With ωB97M-V/C-PCM//B3LYP-D4, we obtain for Si-Ge bond breaking by HF2⁻(aq) in SiGe modeled as a Si(GeH3)(OH)F-GeH3 cluster (3 additional explicit water molecules, 1 M etchant, associative mechanism) (remark: this method missed its lab check; the vibrations don't confirm a saddle; ωB97M-V's barriers for Ge and SiGe are far above those from measured etch rates) an activation free energy at 25 °C (largest rise from the reactants or any earlier minimum) of 36.1 kJ mol⁻¹ and a per-bond log10 TST rate (rate in s⁻¹) for 1 M etchant at T = 25 °C of 6.5.
Calculations on the reaction CH3* + H* → CH4(g) (recombinative desorption) at facing atoms of two dimer rows (Ge-CH3 and Ge-H) on otherwise hydrogen-terminated Ge(001) 2x1 surface (2.56 nm² surface cell) with transition-state theory on HSE06-D3(BJ)//r2SCAN+rVV10 with a ωB97M-V cluster correction (remark: r2SCAN+rVV10 missed its lab check on barriers) yield a lg(k/s⁻¹) at 300 °C of -12.4, a lg(k/s⁻¹) at 400 °C of -8.6 and a lg(k/s⁻¹) at 500 °C of -5.8.
Calculations on an ordered monolayer of the phosphonic acid C6H6F9O3P (R-PO(OH)2 → RPO3H* + ½ H2, R = 1H,1H,2H,2H-perfluorohexyl) on bare Pt(111) substrate (Γ = 3 molecules nm⁻², 1/cell) with optB88-vdW on rev-vdW-DF2 geometries (remark: not checked against measurements; noisy by about 0.05 eV) yield a bare-surface work function Φ_0 of 6.00 eV.
Calculations on a Zr atom (bonded to 4 Cl, and to 2 O of the surface) of intact adsorbed ZrCl4 on bare, unpassivated amorphous Al2O3 (areal coverage of 0.90 per square nanometer) with HSE06 ΔSCF on r2SCAN+rVV10 geometries (remark: its lab check passed, but had no case like this; one small patch, and a learned potential made the glass; its calibration, in a metal, may not carry over; at best metastable, as a reacted form is lower; less sure for a transition metal in a compound) yield a Zr 3d5/2 binding energy (referenced to the vacuum level of the adsorbate-free surface, calibrated to one measured line) of 188.46 eV.
With PBEsol at r2SCAN's lattice, we obtain for hydrogen in an interstitial position in cubic BAs (charge state 0, C_3v symmetry) a length of the H–B bond at the defect center in a supercell of 64 lattice sites with single-k-point sampling of 1.222 Å.
With transition-state theory on HSE06-D3(BJ)//r2SCAN+rVV10, we obtain for the reaction NH2* + H* → NH3(g) (recombinative desorption) at two neighbouring top atoms (In-NH2 and In-H) on H-terminated InN(0001) apart from the reaction site (θ_H = 0.75 ML, cell area 1.30 nm²) (remark: r2SCAN+rVV10 missed its lab check on barriers; the surface rearranged as it relaxed) a lg(k/s⁻¹) at 400 °C of 3.7, a lg(k/s⁻¹) at 550 °C of 5.6 and a lg(k/s⁻¹) at 700 °C of 6.9.
With r2SCAN+rVV10, we obtain for the reaction O-Ge(OEt)3* + Se(SiMe3)2 → O-Ge(OEt)2(Se(SiMe3))* + SiMe3(OEt) (ligand swap with a co-reactant; following O-H* + Ge(OEt)4 → O-Ge(OEt)3* + EtOH; the grafted Ge is bonded to one O of the surface) on (101) surface of α-cristobalite SiO2 with 4.9 Q³ silanols per nm² (1.63 nm² supercell) (remark: not checked against measurements) an adsorption energy prior to reaction (negative values indicate binding) of -0.69 eV, a ΔE from infinitely separated reactants to infinitely separated products of -0.66 eV, a reaction energy from separated reactants to separated products at the most favorable site found of -0.85 eV, an energy of the adsorbed products relative to the separated reactants, prior to desorption of -1.06 eV and an energy cost of releasing the product molecule from the surface into the gas phase of 0.40 eV.
With HSE06 ΔSCF on r2SCAN+rVV10 geometries, we obtain for a C atom (in CH3O; bonded to 3 H and O) of the adsorbed product of the step MeOH → OMe* + H* (MeOH dissociates at a bond to H) on clean (10-10) surface of wurtzite ZnO (areal coverage of 0.75 per square nanometer) (remark: the product may have lower forms) a C 1s binding energy (referenced to the vacuum level of the adsorbate-free surface, calibrated to one measured line) of 290.91 eV.